{"formula": "ordered Sc0.5Ga0.5N", "sg": "R-3m, No. 166", "case": "(10-10) facet, film thickness 4.5 Å", "xc": "PBEsol", "electron affinity [eV]": 3.02}
{"formula": "α-TeO2", "sg": "P4_12_12, No. 92", "case": "(001) facet, film thickness 9.3 Å", "xc": "r²SCAN", "electron affinity [eV]": 2.77}
{"formula": "Br2 Nb1 S2", "sg": "P-1, No. 2", "case": "two-dimensional (2D) nanosheet, 2-layer", "xc": "rev-vdW-DF2", "electron affinity [eV]": 4.22}
{"formula": "delafossite CuInO2", "sg": "R-3m, No. 166", "case": "(11-20) facet, film thickness 8.4 Å", "xc": "HSE06", "electron affinity [eV]": 3.86}
{"formula": "cinnabar-type HgTe", "case": "(10-10) facet, film thickness 6.5 Å", "xc": "PBEsol", "electron affinity [eV]": 4.43, "observed": "HgTe (F-43m): electron affinity 5.5 eV"}
{"formula": "GeSi3", "sg": "P3m1", "case": "(11-20) surface, 5.8 Å film, hydrogen-capped", "xc": "HSE06", "electron affinity [eV]": 2.70}
{"formula": "GaS", "case": "sheet, under +1.2% of biaxial strain in its plane", "xc": "AM05", "electron affinity [eV]": 3.84}
{"formula": "ordered Hf0.5Ti0.5O2", "sg": "P2/c, No. 13", "case": "(001) facet, film thickness 10.2 Å", "xc": "r²SCAN", "electron affinity [eV]": 3.73}
{"formula": "O5 Ti1 W1", "sg": "Pmn2_1, No. 31", "case": "(100) facet, film thickness 3.8 Å", "xc": "vdW-DF-C09", "electron affinity [eV]": 4.15}
{"formula": "alpha-cristobalite SiO2", "sg": "P41212", "case": "(001) surface, 5.3 Å film", "xc": "PBE", "electron affinity [eV]": 4.73, "observed": "SiO2 (amorphous): electron affinity 0.9 eV (298 K)"}
{"formula": "ordered In0.5Ga0.5S", "sg": "R3m, No. 160", "case": "two-dimensional (2D) nanosheet, 3-layer", "xc": "r2SCAN+D3(BJ)", "remark": "doubtful", "electron affinity [eV]": 4.08}
{"formula": "Bi1 Sb3 Te6", "sg": "Cm, No. 8", "case": "two-dimensional (2D) nanosheet, 2-layer", "xc": "revPBE+D3(BJ)", "electron affinity [eV]": 4.26}
{"formula": "2H-SiC", "case": "(11-20) facet, film thickness: 9.2 Å, termination: H", "xc": "PBEsol", "electron affinity [eV]": 2.40}
{"formula": "TaVO5", "sg": "P21/m", "case": "(010) surface, 5.6 Å film", "xc": "PBE", "electron affinity [eV]": 4.85}
{"formula": "orthorhombic BaCl2", "case": "(010) facet, film thickness 4.7 Å", "xc": "HSE06@PBE", "electron affinity [eV]": 1.71}
{"formula": "Br6 Mg1 Sn2", "sg": "P-31m, No. 162", "case": "(10-10) facet, film thickness 12.2 Å", "xc": "vdW-DF-C09", "electron affinity [eV]": 3.72}
{"formula": "In1 O3 Sc1", "sg": "R3c, No. 161", "case": "(11-20) facet, film thickness 5.4 Å", "xc": "SCAN", "electron affinity [eV]": 3.51}
{"formula": "TiO2-II", "case": "(100) facet, film thickness 4.5 Å", "xc": "HSEsol", "electron affinity [eV]": 4.36, "observed": "TiO2 (phase not stated): electron affinity 3.9 eV"}
{"formula": "N4 Na1 Sc1 Zn4", "sg": "P2/m, No. 10", "case": "(100) facet, film thickness 11.5 Å", "xc": "PBE0", "electron affinity [eV]": 1.76}
{"formula": "As1 In3 P1 Sb1", "sg": "Imm2, No. 44", "case": "(100) facet, film thickness 8.7 Å", "xc": "revPBE+D3(BJ)", "electron affinity [eV]": 3.76}
{"formula": "Bi2 O2 Te1", "sg": "I4/mmm, No. 139", "case": "(101) facet, film thickness 3.8 Å", "xc": "PBE+D4", "electron affinity [eV]": 3.79}
{"formula": "Ga2AlP3", "sg": "I-4m2", "case": "(100) surface, 7.7 Å film", "xc": "PBE+D3", "electron affinity [eV]": 4.24}
{"formula": "S1 Se1 Zr1", "sg": "R3m, No. 160", "case": "two-dimensional (2D) nanosheet, 2-layer", "xc": "LDA", "remark": "doubtful", "electron affinity [eV]": 5.88}
{"formula": "Al1 Ga2 Li3 O6", "sg": "C2/m, No. 12", "case": "(100) facet, film thickness 12.9 Å", "xc": "PBE", "electron affinity [eV]": 3.02}